formula, space group, method, result
Hf4ZrSe10, C2/m, PBE+D3(BJ), theoretical lowest direct bandgap 0.225 eV
tetragonal MoCrAl, "I4mm, No. 107", MACE-MPA-0 (machine-learned potential), volume per atom 14.3 Å3/atom